When Ga2SiS (I-42d) (temperature: 300, grain: 20, mass of: S, mass: 79.0) is calculated with Boltzmann equation in r2SCAN, with S's mass set to 79, the relative coherence contribution to the lattice thermal conductivity at 300 K (BTE, r2SCAN, one element's mass changed) is 1.57 %, the relative weight of four-phonon processes in the scattering of heat-conducting phonons at 300 K after changing the mass of one atomic species (r2SCAN Boltzmann transport) is 8.1 %, the mean free path Λ50 at which the normalized cumulative κ_lat reaches 0.5 (r²SCAN BTE, one element's mass modified, T = 300 K) is 97.3 nm, the lattice thermal conductivity along the a axis at 300 K from the Boltzmann transport equation in r2SCAN with the atomic mass of one element changed is 10.85 W/(m·K), the b-axis lattice thermal conductivity at 300 K (BTE, r2SCAN) with the atomic mass of one element changed is 10.85 W/(m·K) and the κL along c at 300 K (r2SCAN BTE, mass of one atomic species changed) is 10.48 W/(m·K).
When orthorhombic perovskite lanthanum scandate is calculated with r²SCAN, the mass per unit volume is 5.78 g/cm3, the energy above the convex hull of competing phases is -63 meV/atom and the E_coh is 7.13 eV/atom. When LaScO3 (Pnma) is measured, the density is 5.786 g/cm³ (perovskite, from unit-cell volume).
When the RaAs8(101) surface (P-1) is calculated with r²SCAN, the surface energy is 0.42 J m⁻².
We ran r²SCAN on CdHg2Te3 (Imm2) (carriers: holes, per-atom: 0.05) and found that its SC transition temperature (r2SCAN, hole-doped, 0.05 h⁺/atom) is 0.0 K, its anisotropic Tc at a doping of 0.05 holes per atom (r2SCAN) is 0.0 K, its r2SCAN λep at a hole doping of 0.05 h⁺/atom is 0.155 and its r2SCAN logarithmically averaged phonon energy ħω_log at a doping of 0.05 holes per atom is 5.1 meV.
When SnRu (P213) is calculated with r²SCAN, the V/N is 17.1 Å3/atom.
When BiSr4O7 (P21) is calculated with HSE06 (remark: without scattering by spins), the lattice thermal conductivity κa at 300 K (Boltzmann transport, HSE06 hybrid functional) is 1.80 W/(m·K), the b-axis lattice thermal conductivity at 300 K (HSE06, phonon BTE) is 1.50 W/(m·K), the lattice thermal conductivity along the c axis at 300 K (BTE, HSE06) is 1.74 W/(m·K), the average lattice thermal conductivity without isotope scattering at 300 K from the Boltzmann transport equation using HSE06 is 1.67 W/(m·K) and the lattice thermal conductivity (LTC) along the highest-LTC direction, HSE06-BTE, 300 K is 1.82 W/(m·K).
When the Chevrel-phase Mo3Te4(01-12) surface is calculated with r²SCAN, the work function φ is 5.22 eV.
When CoCaSrN2 (C2/m) is calculated with Boltzmann equation in r2SCAN, the off-diagonal fraction κOD/κL at 300 K (BTE, r2SCAN) is 2.81 % and the mean phonon Γ/ω (r2SCAN, 300 K) is 2.1 %.
We ran linear response in r2SCAN on ZrGa3 (I4/mmm) and found that its electron-phonon coupling constant is 0.32.
We ran r2SCAN+rVV10 with the gap of HSE06, with independent particles on In3CuSb2Te2 (P-4m2) and found that its Im(ñ) of the film at 365 nm is 1.47 and its 365 nm refractive index (RI) of the film is 3.45.
When osarsite (OsAsS) (P21/c) is calculated with r2SCAN+rVV10, the magnetic moment per atom is 0.00 μB per atom.
We ran HSE06 on lanthanum gallium garnet (Ia-3d) and found that its calculated direct gap Eg^dir is 4.77 eV and its bandgap calculated with spin–orbit coupling (SOC) is 4.76 eV.
When WAl2O6 (P-31m) is calculated with HSE06, the magnetic moment per atom is 0.00 μB per atom.
We ran r²SCAN on trirutile-type magnesium tantalate and found that its electronic contribution to the dielectric constant from r2SCAN is 4.68.
When the HgHf2(105) surface (I4/mmm) is calculated with r2SCAN+rVV10, the surface energy is 1.96 J m⁻².
We ran r2SCAN, from the Fermi surface on AlHf2 (I4/mcm) and found that its average unscreened plasma frequency is 3.64 eV.